First-principles data

r2SCAN meta-GGA run on PdRe3 (#194) finished: interband contribution to ε_2 at 0.5 eV = 33, interband contribution to ε_2 at 0.75 eV = 55, interband contribution to ε_2 at 1 eV = 51, interband contribution to ε_2 at 1.25 eV = 31, interband contribution to ε_2 at 1.5 eV = 31, interband contribution to ε_2 at 2 eV = 36
r2SCAN meta-GGA run on Sr2Ir2InSn3 (Cm) finished: spectral extent of optical hyperbolicity = 0.00 eV, average interband ε₂ between 800 and 2500 nm = 24
r2SCAN+rVV10 run on AgGeCl3 (#161) finished: effective mass of electrons = 1.00 m_e
r2SCAN with spin–orbit coupling run on In2PbRb2O6 (#12) finished: spin-orbit-induced spin splitting in the valence band = 0.00 meV, valence-band spin-splitting coefficient α = 0.00 eV Å, spin-orbit-induced spin splitting in the conduction band = 0.00 meV, conduction-band spin-splitting coefficient α = 0.00 eV Å